{"formula": "the aqueous cleavage of the Sn-O bond of Sn(CH3)2(OH)-OSn(OH)2CH3 (a cluster model of a tin-oxo resist) by HF2⁻", "case": "3 further explicit waters, etchant at 1 mol/L, a path on which the metal first binds the new group", "xc": "r2SCAN-D4/SMD//B3LYP-D4", "remark": "this method missed its lab check; includes the metal's uptake of water; the metal may hold too few waters; forms with a further bridge, which can be much lower, were left out", "G_rel of the product complex (25 °C, reference: infinitely separated reactants) [kJ/mol]": -35.8}
{"formula": "amorphous phase of In-Ga-Zn-O with 4:2:3 cation stoichiometry", "case": "Ga atom (bonded to 4 O; 3.26 Å from the defect) at an O vacancy with one H 2.8 Å away (charge -1; as H on metal; the missing O was bonded to 3 In; the metals nearest to the vacant site are In at 1.9 Å, In at 2.0 Å, In at 2.5 Å, In at 3.1 Å and In at 3.2 Å)", "xc": "LAK on r2SCAN geometries", "remark": "such values missed their lab check; a learned potential made the glass; metals trap two of the electrons, and in HSE06 such forms are almost never as stable as charge +1", "⁷¹Ga quadrupolar coupling constant C_Q [MHz]": 9.0}
{"formula": "surface-hydroxylated (0001) α-Al2O3 (areal density of bridging OH = 15.3 nm⁻²)", "case": "Fe atom (in C4FeO4; bonded to 4 C, and to O of the surface) of the adsorbed product of the step Fe(CO)5 → Fe(CO)4* + CO, adsorbate coverage of 0.73 per nm²", "xc": "r2SCAN ΔSCF on r2SCAN+rVV10 geometries", "remark": "its lab check passed, but had no case like this; its calibration, in a metal, may not carry over; the product may have lower forms; less sure, as electrons probably drifted into a level that the hole pulls down; less sure for a transition metal in a compound", "Fe 2p3/2 BE (vs. E_vac of the adsorbate-free surface, one-point calibration to experiment) [eV]": 713.56}
{"formula": "bixbyite indium oxide", "sg": "Ia-3", "case": "Ca-on-In substitution, at the In site with 6 O neighbors (average distance 2.18 Å), spin moment 1 μB in the 0 charge state and 0 μB in the -1 charge state", "xc": "DD-r2SCAN", "remark": "the same atoms are lower as another defect", "(0/−1) thermodynamic transition level above the valence band edge [eV]": 1.15, "(0/−1) thermodynamic transition level below the conduction band edge [eV]": 2.37}
{"formula": "F loss from SiFI* to give SiI* and F* on the Si-terminated (210) facet of HfSi (axis convention b < c < a)", "xc": "optB88-vdW//rev-vdW-DF2", "remark": "the same calculation in rev-vdW-DF2 missed its lab check", "activation energy from the adsorbed reactant [eV]": 0.25}
{"formula": "the reaction Ni(dmap)2* → Ni(dmap)* + dmap* on Al-terminated Ni2Al3(10-11)", "case": "dmap: 1-dimethylamino-2-propoxide", "xc": "harmonic transition-state theory on rev-vdW-DF2", "remark": "this method missed its lab check on barriers", "log10 of the rate constant of the forward reaction in s⁻¹ at 200 °C": 9.7, "log10 of the rate constant of the forward reaction in s⁻¹ at 300 °C": 10.3, "log10 of the rate constant of the forward reaction in s⁻¹ at 400 °C": 10.7, "common logarithm of the rate constant of the back reaction in s⁻¹ per site, at 300 °C and unit coverages": 1.6, "log10 of the reactive sticking coefficient at 300 °C": 0.0}
{"formula": "elementary step SiH3CH3* → CH3* + SiH3* on the Si-terminated tetragonal MoSi2(112) slab bearing 12.1 O per nm²", "case": "surface cell area 1.24 nm²", "xc": "harmonic transition-state theory on r2SCAN+rVV10//rev-vdW-DF2", "remark": "the same calculation in rev-vdW-DF2 missed its lab check on clean surfaces' barriers; the surface itself rearranges; the layer rearranges into a higher form than its reference, and a lower one may exist; the layer has a lower arrangement that the search missed; may include a further rebuilding of the surface; only an estimate, as no saddle converged", "common logarithm of the rate constant of the back reaction in s⁻¹ per site, at 300 °C and unit coverages": -5.5}
{"formula": "amorphous indium-zinc oxide (2:1 In:Zn)", "case": "In atom (bonded to 6 O; 3.71 Å from the defect) at an O vacancy holding one H (charge -1; as H on metal; the missing O was bonded to 4 In; nearest metals In at 2.0 Å, In at 2.2 Å, In at 2.3 Å, In at 2.6 Å and Zn at 3.5 Å)", "xc": "HSE06 on r2SCAN geometries", "remark": "such values missed their lab check, which had only other elements; a learned potential made the glass; it may ionize in a larger cell; metals trap two of the electrons, and in HSE06 such forms are almost never as stable as charge +1; the sign means little, as η is near 1", "¹¹⁵In nuclear quadrupole coupling constant (C_Q) [MHz]": 111}
{"formula": "splitting of surface-bound CH3OH into surface-bound CH3O and H on the ruthenium (0001) surface already carrying 1.3 cyclopentadienyl ligands per square nanometer", "case": "surface cell area 1.59 nm²", "xc": "RPBE//rev-vdW-DF2", "activation energy from the adsorbed reactant [eV]": 0.68, "transition-state energy relative to the separately adsorbed products [eV]": 1.14}
{"formula": "the reaction WF6* → WF5* + F* on Si-terminated tetragonal WSi2(112) precovered with 7.2 H per nm²", "case": "1.24 nm² cell", "xc": "optB88-vdW//rev-vdW-DF2", "remark": "the same calculation in rev-vdW-DF2 missed its lab check on clean surfaces' barriers; the layer rearranges into a higher form than its reference, and a lower one may exist; only an estimate, as no saddle converged; the clean surface's value is doubtful; it binds differently on the clean surface", "change in transition-state energy from the clean surface, with both energies relative to the gas [eV]": 0.69}
{"formula": "amorphous phase of In-Ga-Zn-O with 5:1:6 cation stoichiometry", "case": "O atom (neighbours Zn at 1.94 Å (which has 3 O), Zn at 1.98 Å (4 O), Zn at 1.98 Å (4 O), In at 2.16 Å (5 O); 3.17 Å from the defect) at an O vacancy (charge +2; the missing O was bonded to 1 In and 2 Zn; nearest metals In at 2.2 Å, Zn at 2.7 Å, Zn at 2.8 Å, Zn at 2.8 Å and Zn at 3.0 Å), 1 eV broadening, energies calibrated against the measured ZnO peak", "xc": "r2SCAN with a full core hole", "remark": "such values missed their lab check; a learned potential made the glass; includes a lasting rearrangement of the glass", "leading-edge position of the O K-edge XAS at σ_abs = 0.25 Mb [eV]": 532.17, "center of mass of the O K-edge XAS spectrum between 528 and 548 eV [eV]": 538.46, "oxygen K-edge absorption peak energy (1st of 3 peaks) [eV]": 534.1, "E_peak (O K-edge XAS, 2nd of 3 peaks) [eV]": 535.5, "energy of the 3rd of 3 absorption maxima at the oxygen K edge [eV]": 541.4}
{"formula": "amorphous gallium-zinc oxide (2:1 Ga:Zn)", "case": "O atom (bonded to 3 Ga; 3.67 Å from the defect) at an O vacancy (charge +2; the missing O was bonded to 3 Ga; nearest metals Ga at 1.7 Å, Ga at 1.9 Å, Ga at 2.5 Å, Ga at 3.3 Å and Zn at 3.3 Å)", "xc": "HSE06 on r2SCAN geometries", "remark": "such values missed their lab check; a learned potential made the glass; includes a lasting rearrangement of the glass", "¹⁷O NMR quadrupolar coupling parameter C_Q [MHz]": 3.94}
{"formula": "the reaction MoCp2Cl2* → MoCpCl2* + (Cp)* on Mo(110) precovered with 1.7 (Cp) per nm²", "case": "1.75 nm² cell", "xc": "r2SCAN+rVV10//rev-vdW-DF2", "remark": "the same calculation in rev-vdW-DF2 missed its lab check on clean surfaces' barriers; an adsorbed state may be short-lived; the path may rise further; only an estimate, as no saddle converged", "activation energy from the adsorbed reactant [eV]": 0.68}
{"formula": "the gas-phase dissociation Cr(CO)4(NH3)⁻ → Cr(CO)4⁻ + NH3", "xc": "ωB97M-V//ωB97X-D3(BJ)", "remark": "not checked against measurements", "ΔE of dissociation at 0 K [eV]": 0.69}
{"formula": "aqueous conversion of [Au(C2H6NO)(H2O)2]²⁺ (square planar, singlet, ligand bound by 1 alcohol O and 1 amine N) to [Au(C2H7NO)(OH)(H2O)2]²⁺ (square planar, singlet, ligand bound by 1 amine N, protonated at alcohol O)", "case": "balanced by liquid water; ligand, in any protonation state: ethanolamine", "xc": "r2SCAN-D4/SMD//B3LYP-D4 with no outer waters", "remark": "not checked against measurements", "ΔG⦵ at 25 °C [kJ/mol]": 6.8}
{"formula": "Ge(100)-(2×1), with one Cl on each dimer atom, after adsorbing 1.6 O per nm²", "case": "1.28 nm² cell", "xc": "r2SCAN+rVV10", "remark": "a rebuilt layer, which a real surface needn't reach; this method missed its lab check on level shifts", "vacuum-referenced VBM of the slab's upper half [eV]": -6.39, "CBM of the slab's upper half vs. vacuum [eV]": -5.08}
{"formula": "an Al vacancy near the interface of SiO2 on the polar faces of Al0.25Ga0.75N", "case": "0.6 Å into the Al0.25Ga0.75N from interface 1, the metal face, (0001), of Al0.25Ga0.75N against SiO2, at a site bonded to 3 N + 1 O", "xc": "HSE06", "remark": "one site in one model; a metastable level; includes a wider rearrangement of the stack; this method missed its lab check", "+2/+1 CTL relative to the Al0.25Ga0.75N VBM [eV]": 1.68, "energy from the +2/+1 defect transition level up to the Al0.25Ga0.75N CBM [eV]": 2.04, "E(+2/+1) − E_V, with E_V of amorphous SiO2 [eV]": 2.66, "E_c − E(+2/+1), amorphous SiO2 [eV]": 4.81}
{"formula": "bare tetragonal SrTiO3(001), SrO-ended", "case": "recoil ejection of O from the surface, kick along the outward normal to the O atom, which has 1 O-Ti and 4 O-Sr bonds to the surface and is outermost, 1.21 nm² cell at 0 K", "xc": "PBEsol on r2SCAN geometries", "remark": "not checked against measurements", "energy cost of removing a neutral oxygen atom with all atomic positions fixed [eV]": 8.88}
{"formula": "Se on Si's site near the interface of pseudomorphic Si0.75Ge0.25 on Si(001)", "case": "2.0 Å into Si from interface 1, 4-fold Si-coordinated site", "xc": "r2SCAN", "remark": "one site in one model; the same calculation in HSE06 missed its lab check", "+2/+1 CTL relative to the Si0.75Ge0.25 VBM [eV]": 0.00, "+1/0 CTL relative to the Si0.75Ge0.25 VBM [eV]": 0.35}
{"formula": "hydroxylated m-HfO2(-111) with 2.3 terminal and 2.3 bridging OH groups per nm²", "case": "gain peak (mostly the umbrella of CH3 bonded to Al and Hf) in the infrared difference spectrum (after less before, reacting groups only, field normal to the surface, 20 cm-1 line width) of the step O-H* + AlMe3 → O-AlMe2* + CH4, cell area 1.3 nm²", "xc": "r2SCAN+rVV10", "remark": "not checked against measurements; the product may have lower forms", "integrated absorption intensity A gained per cell, as for one IR line of equal height [km/mol]": 2.2}
{"formula": "2H-phase MoTe2 (P63/mmc) with 2.08% Br-for-Te substitution (dopant concentration 5.4×10²⁰ cm⁻³)", "case": "layered bulk, q = 0 dopants in a periodic supercell, cell fixed at the host r2SCAN+rVV10 lattice, dopant site m, spin-orbit coupling not included", "xc": "LAK on r2SCAN+rVV10 geometries", "remark": "not checked against measurements; another form is close in energy, and other methods may prefer it", "VBM shift upon doping, with host-core alignment [eV]": -0.027, "remaining spectral weight at the top of the valence band [%]": 97, "Br contribution to the valence band maximum [%]": 0.1, "VBM exchange splitting ΔE_ex (minority − majority) [eV]": 0.021, "dopant-induced CB edge shift (host-core reference) [eV]": -0.017, "unfolded spectral weight of the conduction band minimum [%]": 94}
{"formula": "cubic Y2O3", "sg": "Ia-3", "case": "Hf on Y's site, on the Y site with 6 O neighbours at a mean 2.28 Å, net spin 1 μB at charge 0 and 0 μB at charge -1, in a metastable form at charge 0", "xc": "HISS", "configuration-coordinate difference ΔQ between the q = 0 and q = -1 equilibrium geometries [amu^½ Å]": 4.60, "maximum atomic displacement between charge states 0 and -1 [Å]": 0.35}
{"formula": "heavily doped ZnTe (F-43m) with 1.56% substitution of Te by As ([As] = 2.8×10²⁰ cm⁻³)", "case": "regular array of uncharged dopant atoms, r2SCAN+rVV10-optimized cell of the undoped host, spin-orbit effects omitted", "xc": "r2SCAN", "remark": "not checked against measurements", "theoretical energy gap of the pure host crystal [eV]": 1.861}
{"formula": "B_Si near the HfO2/Si(001) interface", "case": "3.1 Å below the upper HfO2/Si(001) interface (interface 1), in the Si", "xc": "HISS", "remark": "one site in one model; shallow levels aren't counted", "thermodynamically stable charge state with the Fermi level at the Si valence band maximum [e]": 0.00, "q(E_F = E_C), Si [e]": -1}